Computed values

At the r²SCAN level, BaCdIO6 (P312) shows a shortest I–O distance of 1.88 Å, a shortest Cd–O distance of 2.25 Å and a shortest Ba–O distance of 2.70 Å.
At the r²SCAN level, Ta2NbC3 (Immm) shows an Im ε_inter at ħω = 0.5 eV of 88, an Im ε_inter at ħω = 0.75 eV of 27, an Im ε_inter at ħω = 1 eV of 16, an Im ε_inter at ħω = 1.25 eV of 11, an Im ε_inter at ħω = 1.5 eV of 9.6 and an Im ε_inter at ħω = 2 eV of 8.5.